hydroxylated (010) face of beta-Ga2O3 bearing 5.8 terminal and 5.8 bridging OH groups per square nanometer, C atom (in C2H6GaO; bonded to 2 H, C and Ga) of the adsorbed product of the step O-GaEt2* + H2O → O-GaEt(OH)* + C2H6 (earlier: GaEt3 binds at O-H and loses Et as C2H6), θ = 0.73 nm⁻² by HSE06 ΔSCF on r2SCAN+rVV10 geometries (remark: its lab check passed, but had no case like this; the product may have lower forms) => C 1s binding energy (referenced to the vacuum level of the adsorbate-free surface, calibrated to one measured line) 289.48 eV
hydroxyl-terminated α-Al2O3(0001) at a bridging OH coverage of 15.3 nm⁻², C atom (in C2H5Al; bonded to 2 H and Al) of the adsorbed product of the step O-AlMe2* + O → O-AlMe(CH2)* + OH (earlier: AlMe3 monomer binds at O-H and loses Me as CH4), θ = 0.73 nm⁻² by r2SCAN ΔSCF on r2SCAN+rVV10 geometries (remark: its lab check passed, but had no case like this; the product may have lower forms; less sure, as electrons probably drifted into a level that the hole pulls down; about the mean of a spin-split line) => C 1s binding energy (referenced to the vacuum level of the adsorbate-free surface, calibrated to one measured line) 288.00 eV
bare C54-TiSi2(001), C atom (bonded to N and 3 C; one of 2 alike) of intact adsorbed SiH2(NHtBu)2, coverage 0.64 per nm² by PBEsol ΔSCF on r2SCAN+rVV10 geometries (remark: its lab check passed, but had no case like this; the thin slab distorts; the surface is metastable, as it has a lower form; at best metastable, as a reacted form is lower; the hole is probably overscreened in this small cell) => C 1s core-level binding energy relative to EF (calibrated against one experimental peak) 286.91 eV
Ru(0001) (clean surface), C atom (in C7H9Ru; bonded to H, 2 C and Ru; one of 4 alike) of the adsorbed product of the step Ru(EtCp)2 → Ru(EtCp)* + EtCp*, θ = 0.99 nm⁻² by RPBE ΔSCF on r2SCAN+rVV10 geometries (remark: its lab check passed, but had no case like this; the product may have lower forms) => C 1s core-level binding energy relative to EF (calibrated against one experimental peak) 284.37 eV
OH-terminated bixbyite In2O3(111) with a bridging OH density of 3.4 nm⁻², C atom (in C2H3O2; bonded to 2 O and C) of reacted acetic acid (split into C2H3O2 (on In) and H (on O)), θ = 0.56 nm⁻² by r2SCAN ΔSCF on r2SCAN+rVV10 geometries (remark: other products may be lower; less sure, as electrons probably drifted into a level that the hole pulls down) => C 1s binding energy (referenced to the vacuum level of the adsorbate-free surface, calibrated to one measured line) 293.05 eV
bare amorphous HfO2, C atom (in C2H3O2; bonded to 3 H and C) of reacted acetic acid (split into C2H3O2 (on Hf) and H (on O)), coverage 0.84 per nm² by r2SCAN ΔSCF on r2SCAN+rVV10 geometries (remark: its lab check passed, but had no case like this; one small patch, and a learned potential made the glass; other products may be lower) => C 1s binding energy (referenced to the vacuum level of the adsorbate-free surface, calibrated to one measured line) 290.55 eV
clean GaN(10-10) slab, C atom (in C8H13Pt; bonded to H and 2 C; one of 2 alike) of reacted Pt(MeCp)Me3 (split into C8H13Pt (on Ga and N) and CH3 (on Ga)), θ = 1.01 nm⁻² by r2SCAN ΔSCF on r2SCAN+rVV10 geometries (remark: its lab check passed, but had no case like this; other products may be lower) => C 1s binding energy (referenced to the vacuum level of the adsorbate-free surface, calibrated to one measured line) 289.76 eV
clean (010)-oriented NiSi surface (Pnma convention, b shorter than a and c), C atom (bonded to 2 H, N and C; C-N 1.49 Å, C-C 1.52 Å; one of 2 alike) of intact adsorbed SiH2(NEt2)2, θ = 0.44 nm⁻² by PBEsol ΔSCF on r2SCAN+rVV10 geometries (remark: its lab check passed, but had no case like this; the thin slab distorts; the surface is metastable, as it has a lower form) => C 1s core-level binding energy relative to EF (calibrated against one experimental peak) 285.81 eV
Cu(110) (clean surface), C atom (in CH3; bonded to 3 H, and to 2 Cu of the surface) of the adsorbed product of the step AlMe3 → AlMe2* + Me*, θ = 0.93 nm⁻² by RPBE ΔSCF on r2SCAN+rVV10 geometries (remark: its lab check passed, but had no case like this; the product may have lower forms) => C 1s core-level binding energy relative to EF (calibrated against one experimental peak) 283.54 eV
amorphous Si3N4 with 4.3 NH2 and 4.3 NH per nm², C atom (in C11H20O2; bonded to 2 C and O) of reacted 2,2,6,6-tetramethyl-3,5-heptanedione (enol) (inserted into a surface Si-N bond), coverage 0.43 per nm² by HSE06 ΔSCF on r2SCAN+rVV10 geometries (remark: its lab check passed, but had no case like this; one small patch, and a learned potential made the glass; the surface is metastable, as it has a lower form; other products may be lower) => C 1s binding energy (referenced to the vacuum level of the adsorbate-free surface, calibrated to one measured line) 290.25 eV
low-quartz SiO2(0001), bare, siloxane-terminated, C atom (in C3H9Si; bonded to 3 H and Si; one of 3 alike) of the adsorbed product of the step SiMe3(NMe2) → SiMe3* + NMe2*, θ = 0.70 nm⁻² by HSE06 ΔSCF on r2SCAN+rVV10 geometries (remark: its lab check passed, but had no case like this; the product may have lower forms) => C 1s binding energy (referenced to the vacuum level of the adsorbate-free surface, calibrated to one measured line) 289.58 eV
Ta(110) (clean surface), C atom (bonded to H, N and C, and to Ta of the surface; C-N 1.45 Å, C-C 1.50 Å, C-surface Ta 2.35 Å) of intact adsorbed pyridine, θ = 0.81 nm⁻² by r2SCAN ΔSCF on r2SCAN+rVV10 geometries (remark: its lab check passed, but had no case like this) => C 1s core-level binding energy relative to EF (calibrated against one experimental peak) 284.63 eV
hydroxylated wurtzite ZnO(0001) surface with 5.6 OH per nm² in bridge sites, C atom (bonded to 2 H and C, and to Zn of the surface) of intact adsorbed C2H4, θ = 0.92 nm⁻² by HSE06 ΔSCF on r2SCAN+rVV10 geometries (remark: the slab has an unscreened polarization field; the slab's own field lowers the top's lines by roughly 0.2 eV against the substrate's; a bond of the surface opens) => C 1s binding energy (referenced to the vacuum level of the adsorbate-free surface, calibrated to one measured line) 286.50 eV
clean MgO(100) slab, C atom (in C4F5; bonded to 2 C and F; C-C 1.33 to 1.40 Å, C-F 1.44 Å) of reacted hexafluorobutadiene (split into C4F5 (on Mg and O) and F (on Mg)), θ = 0.71 nm⁻² by HSE06 ΔSCF on r2SCAN+rVV10 geometries (remark: its lab check passed, but had no case like this; other products may be lower) => C 1s binding energy (referenced to the vacuum level of the adsorbate-free surface, calibrated to one measured line) 292.02 eV
Pd(111) (clean surface), C atom (in C5H5; bonded to H and 2 C, and to Pd of the surface; one of 5 alike) of reacted MgCp2 (split into C5H5Mg (on Pd) and C5H5 (on Pd)), θ = 0.95 nm⁻² by RPBE ΔSCF on r2SCAN+rVV10 geometries (remark: its lab check passed, but had no case like this; other products may be lower) => C 1s core-level binding energy relative to EF (calibrated against one experimental peak) 284.10 eV
Co(0001) (clean surface), C atom (in CH3Al; bonded to 3 H and Al) of reacted AlHMe2 (split into CH3Al (on Co), H (on Co) and CH3 (on Co)), θ = 1.19 nm⁻² by RPBE ΔSCF on r2SCAN+rVV10 geometries (remark: its lab check passed, but had no case like this; other products may be lower; the hole is probably overscreened in this small cell) => C 1s core-level binding energy relative to EF (calibrated against one experimental peak) 283.74 eV
clean AlN(10-10) slab, C atom (in C9H17HfN2; bonded to 3 H and N; 2.5 Å above the adsorbate-free surface's top heavy atom; one of 2 alike) of reacted HfCp(NMe2)3 (split into C9H17HfN2 (on Al and N) and C2H6N (on Al)), θ = 0.59 nm⁻² by PBEsol ΔSCF on r2SCAN+rVV10 geometries (remark: its lab check passed, but had no case like this; other products may be lower) => C 1s binding energy (referenced to the vacuum level of the adsorbate-free surface, calibrated to one measured line) 290.63 eV
bare Si(111), with adatoms and rest atoms (2×2), C atom (in CH3In; bonded to 3 H and In) of reacted InMe3 (split into CH3In (on Si) and 2 × CH3 (on Si)), coverage 0.65 per nm² by r2SCAN ΔSCF on r2SCAN+rVV10 geometries (remark: its lab check passed, but had no case like this; the real surface's full reconstruction is left out; other products may be lower) => C 1s binding energy (referenced to the vacuum level of the adsorbate-free surface, calibrated to one measured line) 288.12 eV
Mo(110) surface with a 1/2 ML (2×1) oxygen overlayer in threefold sites, C atom (in C12H30HfN3; bonded to 2 H, N and C; one of 6 alike) of reacted Hf(NEt2)4 (split into C12H30HfN3 (on O) and C4H10N (on Mo)), θ = 0.55 nm⁻² by RPBE ΔSCF on r2SCAN+rVV10 geometries (remark: its lab check passed, but had no case like this; other products may be lower) => C 1s core-level binding energy relative to EF (calibrated against one experimental peak) 285.50 eV
W(110) (clean surface), C atom (bonded to N and 2 C, and to W of the surface; C-N 1.41 Å, C-C 1.42 to 1.45 Å, C-surface W 2.20 Å) of intact adsorbed benzotriazole, θ = 0.88 nm⁻² by PBEsol ΔSCF on r2SCAN+rVV10 geometries (remark: its lab check passed, but had no case like this) => C 1s core-level binding energy relative to EF (calibrated against one experimental peak) 285.57 eV
Ti3AlC–monoclinic HfO2–Ti3AlC junction with all three layers (001)-oriented, C atom (bonded to 1 Si at 1.99 Å and 5 Ti at 2.01 to 2.10 Å; bonded to the added Si; 2.0 Å into the electrode from the electrode's outer plane) at Si on Ti's site (in the electrode's outer plane) in a stack by LAK ΔSCF on r2SCAN geometries (remark: atoms' shifts narrowly missed their lab check; one small model of the interface; atoms move off their sites; the stack's own moments are left out) => Fermi-level-referenced C 1s binding energy (calibrated with one measured line) 282.35 eV, C 1s XPS chemical shift from the mean line of the electrode interior in the defect-free stack 0.34 eV
hydroxyl-covered monoclinic ZrO2(-111) with a bridging OH density of 4.5 × 10¹⁴ cm⁻², C atom (bonded to N and 2 C; C-N 1.35 Å, C-C 1.40 to 1.41 Å) of intact adsorbed benzotriazole, θ = 0.75 nm⁻² by HSE06 ΔSCF on r2SCAN+rVV10 geometries (remark: its lab check passed, but had no case like this; at best metastable, as a reacted form is lower; a bond of the surface opens) => C 1s binding energy (referenced to the vacuum level of the adsorbate-free surface, calibrated to one measured line) 291.03 eV
bare 4H-SiC(11-20), surface C atom (bonded to C and 2 Si; 0.5 Å above the adsorbate-free surface's top heavy atom) beside adsorbed atomic O, coverage 0.93 per nm² by HSE06 ΔSCF on r2SCAN+rVV10 geometries (remark: a bond of the surface opens) => C 1s binding energy (referenced to the vacuum level of the adsorbate-free surface, calibrated to one measured line) 288.07 eV, C 1s CLS relative to the substrate component 0.18 eV
distorted, bare (100) slab of cubic TaN, C atom (bonded to H and 2 C; C-C 1.37 to 1.46 Å) of intact adsorbed Pt(MeCp)Me3, θ = 0.65 nm⁻² by RPBE ΔSCF on r2SCAN+rVV10 geometries (remark: its lab check passed, but had no case like this; the thin slab distorts; the surface is metastable, as it has a lower form; partly dissociated, with a bond stretched by over 18%; the slab is probably too thin, so it may be 0.4 eV off) => C 1s core-level binding energy relative to EF (calibrated against one experimental peak) 284.27 eV
amorphous Si2N2O terminated with 1.7 NH2, 3.4 OH and 3.4 NH per nm², C atom (bonded to 3 H and C) of intact adsorbed butanal, θ = 0.85 nm⁻² by HSE06 ΔSCF on r2SCAN+rVV10 geometries (remark: its lab check passed, but had no case like this; one small patch, and a learned potential made the glass; the surface is metastable, as it has a lower form) => C 1s binding energy (referenced to the vacuum level of the adsorbate-free surface, calibrated to one measured line) 289.95 eV
clean TiN(100) slab, C atom (bonded to H and 2 C, and to Ti of the surface) of intact adsorbed MgCp2, θ = 0.86 nm⁻² by r2SCAN ΔSCF on r2SCAN+rVV10 geometries (remark: its lab check passed, but had no case like this; partly dissociated, with a bond stretched by over 18%) => C 1s core-level binding energy relative to EF (calibrated against one experimental peak) 284.85 eV
H/Ge(111) (1 ML, one H on each top Ge), C atom (in C6H18HfN3; bonded to 3 H and N; one of 6 alike) of the adsorbed product of the step Ge-H* + Hf(NMe2)4 → Ge-Hf(NMe2)3* + HNMe2, θ = 0.80 nm⁻² by HSE06 ΔSCF on r2SCAN+rVV10 geometries (remark: its lab check passed, but had no case like this; the product may have lower forms) => C 1s binding energy (referenced to the vacuum level of the adsorbate-free surface, calibrated to one measured line) 290.78 eV
hydroxylated (001) surface of anatase TiO2 with 4.7 terminal OH groups per nm², C atom (in C2H4O; bonded to 3 H and C) of reacted MeCHO (turned into C2H5O2 (with OH from the slab, on Ti)), θ = 0.78 nm⁻² by PBEsol ΔSCF on r2SCAN+rVV10 geometries (remark: the real surface's full reconstruction is left out; other products may be lower) => C 1s binding energy (referenced to the vacuum level of the adsorbate-free surface, calibrated to one measured line) 290.11 eV
amorphous Ta2O5 with 4.7 OH groups/nm², C atom (in C4H10Al; bonded to 2 H, C and Al; one of 2 alike) of the adsorbed product of the step O-H* + AlEt3 → O-AlEt2* + C2H6, θ = 0.79 nm⁻² by HSE06 ΔSCF on r2SCAN+rVV10 geometries (remark: its lab check passed, but had no case like this; one small patch, and a learned potential made the glass; the surface is metastable, as it has a lower form; the product may have lower forms) => C 1s binding energy (referenced to the vacuum level of the adsorbate-free surface, calibrated to one measured line) 287.52 eV